First-principles data

α-germanium, boron-phosphorus pair (BGe–PGe), at the experimental lattice parameters, charge state 0, C_3v symmetry by DFT-r2SCAN -> bond length r(B–P) at the defect centre (64-site cell, one-point Brillouin-zone sampling) 2.076 Å, total spin magnetic moment 0 Bohr magnetons